We ran r2SCAN+U on Ba4ZrV3O12 in C2 and found that its distance to the next valence band of its spin is 0.21 eV.

We ran r2SCAN+rVV10 on NaTlPaCl6 in P-31c and found that its distance to the next valence band of its spin is 0.00 eV and its distance to the valence top of the other spin is 2.16 eV.

When Mg2VNi3Bi3 in Cc is calculated with DFT (r2SCAN), the distance to the next valence band of its spin is 0.11 eV.

We ran DFT (r2SCAN) on NaAgCuF5 in C2/c and found that its distance to the next valence band of its spin is 0.00 eV.

We ran DFT (r2SCAN) on TlCuScF6 in C2 and found that its distance to the next valence band of its spin is 0.68 eV and its distance to the valence top of the other spin is 0.51 eV.

When Ag2CuPdF6 in P21/c is calculated with DFT (r2SCAN), the distance to the next valence band of its spin is 0.13 eV.

We ran r2SCAN+U on Ca2HfVO6 in C2/m and found that its distance to the next valence band of its spin is 1.35 eV.

When YI2 in R3m is calculated with r2SCAN+rVV10, the distance to the next valence band of its spin is 0.16 eV.

We ran r2SCAN+rVV10 on Rb5As2Br2 in Cmce and found that its distance to the next valence band of its spin is 0.13 eV.

We ran DFT (r2SCAN) on Na2CrF8 in C2/m and found that its distance to the next valence band of its spin is 0.17 eV.

When Mg6MnFeO8 in P4/mmm is calculated with r2SCAN+U, the distance to the next valence band of its spin is 0.50 eV.

We ran r2SCAN+rVV10 on Na2NpSnSe4 in P2/m and found that its distance to the next valence band of its spin is 0.07 eV.